Calculated properties

- ordered Sn0.125Si0.375Ge0.5 [Amm2]: LDA calculated E_gap (HOMO-LUMO) 0.000 eV
- B2NAs [P-4m2]: WC calculated E_gap (HOMO-LUMO) 0.000 eV
- K1 Mo3 Se3 [P6_3/m]: vdW-DF-cx calculated E_gap (HOMO-LUMO) 0.000 eV
- Ge5Si7 [P3m1], Al substituting for Ge (site 5 of 5), 20% Al: PBEsol calculated E_gap (HOMO-LUMO) 0.000 eV
- Al3 B2 P5 [Cm], C_P center (next to 1 Al and 3 B), substituted fraction x = 1/15: PBEsol calculated E_gap (HOMO-LUMO) 0.000 eV
- Ba2 O9 Sr1 Ti3 [Amm2], N_O center (site 3 of 5), 5.56% N-doped: HSE06 calculated E_gap (HOMO-LUMO) 2.147 eV, net μ_spin per cell 1 μB, largest atomic spin magnetic moment 0.552 μB
- Ge1 Si2 [P3m1], Ga_Ge center (next to 3 Ge and 1 Si), substituted fraction x = 1/12: PBE calculated E_gap (HOMO-LUMO) 0.000 eV
- ordered MoS0.75Se0.75Te0.5 [Pm], neutral V_Se center (site 1 of 3), supercell of 24 atoms: rSCAN calculated E_gap (HOMO-LUMO) 0.000 eV
- TiSSe, As substituting for S in a sheet, 1 in 12: PBE calculated E_gap (HOMO-LUMO) 0.000 eV
- ordered CdS0.6Se0.2Te0.2 [R3m], As_Te center, substituted fraction x = 1/4: r2SCAN (remark: doubtful: the moment doesn't fit the electron count, so bands are partly filled on this k-mesh) calculated E_gap (HOMO-LUMO) 0.000 eV
- CrO3 [Ama2], V substituting for Cr, 25% V: SCAN calculated E_gap (HOMO-LUMO) 0.827 eV
- ordered Cd0.2Hg0.8Se0.8Te0.2 [Imm2]: PBE calculated E_gap (HOMO-LUMO) 0.000 eV
- As1 Ga2 N1 [P-4m2], C_N center, substituted fraction x = 1/8: r²SCAN+D3(BJ) calculated E_gap (HOMO-LUMO) 0.000 eV
- Cd1 H2 O2 [P-3m1], neutral V_H center, supercell of 30 atoms: HSE06 calculated E_gap (HOMO-LUMO) 2.162 eV, net μ_spin per cell 1 μB, largest atomic spin magnetic moment 0.723 μB
- Al4P3Sb [R3m], C substituting for P (site 1 of 3), 1 in 12: PBEsol calculated E_gap (HOMO-LUMO) 0.000 eV
- CuAu-ordered InGaSb2 [P-4m2], neutral In-on-Ga antisite, 32-atom cell: LDA calculated E_gap (HOMO-LUMO) 0.000 eV
- S1 Te2 [C2], P_Te center, substituted fraction x = 1/16: PBEsol calculated E_gap (HOMO-LUMO) 0.000 eV
- HgZnS2 [R3m]: LDA calculated E_gap (HOMO-LUMO) 0.171 eV
- cristobalite-type BAsO4 [I-4], neutral B vacancy, 30-atom cell: HSE06@PBE calculated E_gap (HOMO-LUMO) 3.152 eV, net μ_spin per cell 1 μB, largest atomic spin magnetic moment 0.284 μB
- FeSi-type CoGe, Si_Ge center, substituted fraction x = 1/16: PBE calculated E_gap (HOMO-LUMO) 0.000 eV
- ordered SnS0.5Se1.5 [P2/m], P_S center, substituted fraction x = 1/4: PBE+D3(BJ) calculated E_gap (HOMO-LUMO) 0.000 eV
- Al3 N7 Sc4 [Immm], C_N center (next to 6 Al), 7.14% C-doped: PBE calculated E_gap (HOMO-LUMO) 0.000 eV
- ordered In0.25Ga0.25Al0.5Sb [P3m1], neutral In_Ga center, supercell of 32 atoms: PBEsol calculated E_gap (HOMO-LUMO) 0.115 eV
- Cd1 Pb1 Se1 Te1 [R3m], neutral V_Te center, +3% biaxial strain in the (0001) plane of the ordered structure, 28-atom supercell: PBEsol calculated E_gap (HOMO-LUMO) 0.028 eV